| Formula | Space group | System | Functional | Result |
|---|---|---|---|---|
| Mg2IrTcO6 | P-1 | - | DFT (r2SCAN) | G 76 GPa; Young's modulus of elasticity 200 GPa |
| YMgAlB6 | Pmma | spin-orbit: if heavy | phonons alone in r2SCAN, at 300 K | resistivity due to electron-phonon scattering at room temperature 7.01 micro-ohm cm; electron mean free path λ at room temperature (r2SCAN, with any SOC correction) 32.5 nm |